First-principles data

rev-vdW-DF2 predicts that a 2D sheet of Bi1 S1 Sb1 Te2 [Cm, #8] (1 ML) has a mean distance to the nearest neighbour of 2.895 Å, a height between the outermost atoms of 7.295 Å, a lattice constant a of 4.208 Å and a lattice constant b of 7.295 Å.
DFT-PBEsol gives a (110) film of HfTiMnRh (about 9 Å thick, with Co for the outermost Mn) a mean distance to the nearest neighbour of 2.511 Å, a height between the outermost atoms of 6.814 Å and a distance from a replaced site to the nearest atom of the rest of the film of 2.376 Å.
DFT (r2SCAN) predicts that the (110) surface of ZrCu2Zn [Fm-3m] (4.3 Å film) has a mean distance to the nearest neighbour of 2.595 Å, a distance between the film's outermost nuclei of 2.800 Å and a shortest distance between two atoms of 2.573 Å.
hybrid DFT (HSE06) gives the (1 0 0) surface of calcium silver fluoride Ca3Ag2F8 [P2/m, #10] (thickness t = 13.3 Å) a mean distance to the nearest neighbour of 2.272 Å, a distance between the film's outermost nuclei of 11.69 Å and a shortest distance between two atoms of 2.240 Å.
DFT (r2SCAN) predicts that the (1 1 0) surface of intermetallic NbCuAl [I4mm, #107] (thickness t = 12.2 Å) has a mean distance to the nearest neighbour of 2.554 Å, a distance between the film's outermost nuclei of 10.36 Å and a shortest distance between two atoms of 2.433 Å.
DFT (r2SCAN) gives the (1 1 0) surface of intermetallic Sc2IrPt [P4/mmm, #123] (thickness t = 6.8 Å) a mean distance to the nearest neighbour of 2.733 Å, a distance between the film's outermost nuclei of 4.629 Å and a shortest distance between two atoms of 2.649 Å.
DFT (r2SCAN) predicts that the (100) surface of La2Ru2Al [Immm] (4.0 Å film) has a mean distance to the nearest neighbour of 2.552 Å, a distance between the film's outermost nuclei of 2.846 Å and a shortest distance between two atoms of 2.338 Å.
DFT (r2SCAN) predicts that the (001) surface of Y5GeTe4 [I4/m] (9.0 Å film) has a mean distance to the nearest neighbour of 2.924 Å, a distance between the film's outermost nuclei of 6.514 Å and a shortest distance between two atoms of 2.742 Å.
DFT (r2SCAN) predicts that the (1 0 1) surface of niobium boride Nb3B2 [P4/mbm, #127] (thickness t = 7.2 Å) has a mean distance to the nearest neighbour of 2.162 Å, a distance between the film's outermost nuclei of 6.482 Å and a shortest distance between two atoms of 1.787 Å.
DFT (r2SCAN) predicts that the (1 0 1) surface of Cu1 Ge1 Si1 Ti1 [P4/nmm, #129] (thickness t = 10.0 Å) has a mean distance to the nearest neighbour of 2.480 Å, a distance between the film's outermost nuclei of 9.948 Å and a shortest distance between two atoms of 2.358 Å.
DFT (r2SCAN) predicts that the (1 1 0) surface of intermetallic Ti2CoIn [C2/m, #12] (thickness t = 9.0 Å) has a mean distance to the nearest neighbour of 2.447 Å, a distance between the film's outermost nuclei of 7.919 Å and a shortest distance between two atoms of 2.193 Å.
DFT-PBEsol predicts that the (10-10) surface of indium aluminum carbide InAl2C [P63/mmc, #194] (thickness t = 10.8 Å) has a mean distance to the nearest neighbour of 2.235 Å, a distance between the film's outermost nuclei of 9.724 Å and a shortest distance between two atoms of 1.978 Å.
DFT (r2SCAN) gives the (11-20) surface of intermetallic BaPdNiGa [R3m, #160] (thickness t = 8.6 Å) a mean distance to the nearest neighbour of 2.600 Å, a distance between the film's outermost nuclei of 7.190 Å and a shortest distance between two atoms of 2.401 Å.
DFT (r2SCAN) predicts that the (10-10) surface of Ge1 S1 Sc2 [R-3m, #166] (thickness t = 6.4 Å) has a mean distance to the nearest neighbour of 2.571 Å, a distance between the film's outermost nuclei of 6.652 Å and a shortest distance between two atoms of 2.471 Å.
DFT-PBEsol predicts that a (10-10) surface slab of tantalum chromium germanide TaCrGe (ca. 12 Å thick, in the ordered crystal's own setting, outermost Ta sites occupied by W) has a mean distance to the nearest neighbour of 2.481 Å, a height between the outermost atoms of 10.27 Å and a distance from a replaced site to the nearest atom of the rest of the film of 2.463 Å.
DFT (r2SCAN) gives the (1 0 0) surface of intermetallic CaZn2Sn2 [I4/mmm, #139] (thickness t = 4.5 Å) a mean distance to the nearest neighbour of 2.699 Å, a distance between the film's outermost nuclei of 2.371 Å and a shortest distance between two atoms of 2.446 Å.
DFT (r2SCAN) gives the (11-20) surface of Sb4 Te3 [R-3m, #166] (thickness t = 6.5 Å) a mean distance to the nearest neighbour of 2.830 Å, a distance between the film's outermost nuclei of 4.413 Å and a shortest distance between two atoms of 2.733 Å.
DFT (r2SCAN) gives the (0 0 1) surface of intermetallic Au2Al [I41/amd, #141] (thickness t = 5.7 Å) a mean distance to the nearest neighbour of 2.657 Å, a distance between the film's outermost nuclei of 3.202 Å and a shortest distance between two atoms of 2.657 Å.
DFT (r2SCAN) predicts that the (10-10) surface of intermetallic La3RhAl3Sn2 [P-62m, #189] (thickness t = 12.9 Å) has a mean distance to the nearest neighbour of 2.833 Å, a distance between the film's outermost nuclei of 11.44 Å and a shortest distance between two atoms of 2.666 Å.
hybrid DFT (HSE06) predicts that the (0 0 1) surface of yttrium selenide Y2Se3 [Fddd, #70] (thickness t = 18.1 Å) has a mean distance to the nearest neighbour of 2.803 Å, a distance between the film's outermost nuclei of 16.29 Å and a shortest distance between two atoms of 2.721 Å.
DFT (r2SCAN) predicts that the (101) surface of AgSn [I4/m] (8.9 Å film) has a mean distance to the nearest neighbour of 2.854 Å, a distance between the film's outermost nuclei of 7.784 Å and a shortest distance between two atoms of 2.795 Å.
DFT (r2SCAN) predicts that the (110) surface of Ta2NbRu2Cu [P4mm] (8.5 Å film) has a mean distance to the nearest neighbour of 2.577 Å, a distance between the film's outermost nuclei of 6.873 Å and a shortest distance between two atoms of 2.506 Å.
hybrid DFT (HSE06) predicts that the (100) surface of In4PAs3 [Pmn21] (10.7 Å film) has a mean distance to the nearest neighbour of 2.593 Å, a distance between the film's outermost nuclei of 9.160 Å and a shortest distance between two atoms of 2.512 Å.
DFT (r2SCAN) predicts that the (11-20) surface of As1 Sc2 Te1 [P63/mmc, #194] (thickness t = 3.9 Å) has a mean distance to the nearest neighbour of 2.670 Å, a distance between the film's outermost nuclei of 3.067 Å and a shortest distance between two atoms of 2.600 Å.
DFT (r2SCAN) gives the (1 0 0) surface of rubidium potassium osmium oxide RbK2OsO4 [I-4m2, #119] (thickness t = 12.7 Å) a mean distance to the nearest neighbour of 2.163 Å, a distance between the film's outermost nuclei of 11.57 Å and a shortest distance between two atoms of 1.787 Å.
DFT-PBEsol gives the (1 0 0) surface of lithium arsenide LiAs [P21/c, #14] (thickness t = 10.2 Å) a mean distance to the nearest neighbour of 2.566 Å, a distance between the film's outermost nuclei of 7.667 Å and a shortest distance between two atoms of 2.480 Å.
DFT (r2SCAN) gives the (1 0 0) surface of C1 N5 Nb2 Ti4 [C2/m, #12] (thickness t = 13.6 Å) a mean distance to the nearest neighbour of 2.090 Å, a distance between the film's outermost nuclei of 12.18 Å and a shortest distance between two atoms of 1.996 Å.
DFT (r2SCAN) gives the (10-10) surface of intermetallic Ba2CuZn [P63/mmc, #194] (thickness t = 7.7 Å) a mean distance to the nearest neighbour of 2.916 Å, a distance between the film's outermost nuclei of 6.603 Å and a shortest distance between two atoms of 2.538 Å.
hybrid DFT (HSE06) gives the (1 1 0) surface of Cs2NaFeCl6 double perovskite [Fm-3m, #225] (thickness t = 14.5 Å) a mean distance to the nearest neighbour of 2.664 Å, a distance between the film's outermost nuclei of 14.32 Å and a shortest distance between two atoms of 2.271 Å.
DFT (r2SCAN) gives the (0 0 1) surface of intermetallic Y5Ir2 [C2/c, #15] (thickness t = 7.1 Å) a mean distance to the nearest neighbour of 2.717 Å, a distance between the film's outermost nuclei of 5.749 Å and a shortest distance between two atoms of 2.663 Å.
hybrid DFT (HSE06) gives the (1 0 0) surface of zircon-type BiVO4 (thickness t = 7.3 Å) a mean distance to the nearest neighbour of 1.777 Å, a distance between the film's outermost nuclei of 6.141 Å and a shortest distance between two atoms of 1.620 Å.
hybrid DFT (HSE06) predicts that the (0 1 0) surface of imiterite Ag2HgS2 (thickness t = 11.8 Å) has a mean distance to the nearest neighbour of 2.443 Å, a distance between the film's outermost nuclei of 10.30 Å and a shortest distance between two atoms of 2.379 Å.